According to PET-MAD-S 1.6 (machine-learned potential), a Cd dopant on a Ga site in ordered Ga₀.₂Al₀.₈As₀.₄Sb₀.₆ (I4̄m2, tetragonal) (1 in 5) has a substitution energy of 0.46 eV.

According to MS0, a Ta dopant on a Lu site in zircon-type LuVO₄ (1 in 6) (remark: doubtful: it includes the strain energy of another functional's geometry) has a substitution energy of 4.15 eV.

According to TM, a Cd dopant on a Ga site (site 1 of 2) in BaGa₄O₇ (Pmn2₁, orthorhombic) (1 in 16) (remark: doubtful: it includes the strain energy of another functional's geometry) has a substitution energy of 4.47 eV.

At the r2SCAN level, a Ga dopant on a Fe site in Zr₃FeN (Cmcm, orthorhombic) (1 in 6) (remark: doubtful: a missing or small moment may come from starting with too little spin, or none) shows a substitution energy of -1.49 eV.